formula & case & theory & remark & initial-state O 1s core-level binding energy shift relative to the O average in the defect-free film [eV] & O 1s binding energy shift in the initial-state approximation, relative to the same atom without the defect [eV] \\
\hline
amorphous InGaZnO₄ with a low mass density of 5.53 g cm⁻³ & O atom (bonded to 1 In and 2 Ga; 3.08 Å from the defect) at interstitial H (charge +1; as a hydroxyl; nearest metals In at 2.6 Å, In at 2.6 Å, In at 2.7 Å, Ga at 2.8 Å and Ga at 2.8 Å) & r²SCAN & not checked against measurements; a learned potential made the glass; includes a lasting rearrangement of the glass; without the cell's charged background, about 0.2 eV higher per unit of positive charge; with the core hole its sign may differ & 0.56 & -0.07 \\